Simulation summary

[DFT-HSE06] InTm2Te [Cmcm, orthorhombic] (remark: 4f levels left out): calculated bandgap energy = 0.00 eV
[HSE06, as a correction to r²SCAN+rVV10] InCuBa2O3Te (101) [P4/nmm, tetragonal] (remark: about 0.7 eV less on a face of like energy): HSE06 ionization potential = 3.83 eV, depth of the HSE06 conduction band edge below the vacuum level at the most stable surface = 2.98 eV
[DFT-r2SCAN] ZnMnRbAs2 [P4_2/mmc, tetragonal]: cell volume per atom = 24.6 Å3/atom
[r²SCAN, against HSE06's band edges] PbZn8Ge3O16 [P2], Li on Zn's site: donor level below the CBM = 2.33 eV, acceptor charge transition level referenced to the VBM = 0.65 eV, ionisation energy of the defect's deepest level with respect to the closer band edge = 0.65 eV
[the study of doping limits (r²SCAN+rVV10, against HSE06's band edges)] SnSe2 [Fd-3m]: lowest Fermi level attainable by p-type doping, referenced to the VBM = 0.40 eV, n-type Fermi-level limit below E_C = -1.33 eV
[DFT-r2SCAN] Ga4Ru4Sc [I4mm, tetragonal]: heat of formation = -0.41 eV per atom
[DFT-r2SCAN] skutterudite Co2Ge3S3: cell volume per atom = 16.0 Å3/atom
[r²SCAN+rVV10] SrLaAsTe [R3m]: calculated bandgap energy = 1.11 eV
[DFT-r2SCAN] IrLa6O12 [R-3, rhombohedral]: net magnetization = 0.00 Bohr magnetons per atom
[DFT-r2SCAN] CuAg3S3 (110) [P2_1/m, monoclinic]: WF = 5.72 eV
[r²SCAN+U+rVV10] V2TiO7 [C2/c, monoclinic]: net magnetization = 0.00 Bohr magnetons per atom
[DFT-r2SCAN] Ti4Co7Si4 [P-43m]: mass density = 6.57 g/cm³, decomposition energy ΔE_d (compound minus competing phases) = 30 meV/atom, E_coh = 5.37 eV per atom, total DOS at the Fermi energy = 0.34 per eV per atom
[DFT-r2SCAN] InP3N6 [I-42d, tetragonal]: B_0 = 153 GPa
[DFT-HSE06] Ca9As2Se6 [P-31m, trigonal]: calculated direct gap E_g^dir = 1.78 eV, calculated band gap with SOC = 1.31 eV
[r²SCAN+rVV10] SnMnO4 [Pbcn, orthorhombic]: net magnetization = 0.00 Bohr magnetons per atom
[DFT-r2SCAN] TiGe [Pnma, orthorhombic]: mass density = 6.28 g/cm³, decomposition energy ΔE_d (compound minus competing phases) = 35 meV/atom, E_coh = 4.91 eV per atom, total DOS at the Fermi energy = 0.22 per eV per atom; vs observed: TiGe (orthorhombic, Pmm2): density 5.86 g/cm³